Simulation summary

Q: What does ωB97M-V//ωB97X-D3(BJ) give for gaseous ClNO2 (name: nitryl chloride)?
A: The Cl 3p share of the extra electron's orbital in the much stretched anion is 84 %, the O 2p share of the extra electron's orbital in the much stretched anion is 6 % and the N 2p share of the extra electron's orbital in the much stretched anion is 4 %.